Simulation summary

1. Nd3NbO7 (Pnma): HSE06 (remark: 4f levels left out) calculated electronic band gap 4.48 eV
2. Rb3ZnH5 (I4/mcm, No. 140): r2SCAN calculated electronic band gap 3.73 eV
3. ScGeSbO6 (P42nm, No. 102): HSE06 calculated electronic band gap 3.79 eV
4. Rb3KMg2F9 (P-3m1): HSE06 calculated electronic band gap 0.00 eV